First-principles data

Task: estimate the PET-MAD-S 1.6 (machine-learned potential) result for yttrium sulfide fluoride (Pnma, No. 62) (-3% biaxial strain in (001), no Poisson relaxation).
Answer: E(ε) − E(0) 16.02 meV per atom and mean biaxial stress (tension positive) -4.449 GPa